{"formula": "trigonal CrGa₂S₄", "sg": "No. 164", "case": "(0001) in-plane biaxial strain of -1.5%", "xc": "HSE06", "largest spin moment on one atom [μB]": 3.667}
{"formula": "hexagonal Rb₂NaP", "sg": "No. 194", "case": "(0001) in-plane biaxial strain of +1.5%, no out-of-plane cell relaxation", "xc": "HSE06", "remark": "without LO-TO splitting", "top optical phonon [cm⁻¹]": 172}